1. PbNbCSn in P3m1, fixed PbTiCSn cell: PBEsol (remark: doubtful) mean Fermi velocity ⟨vF⟩ 3.546 10⁵ m/s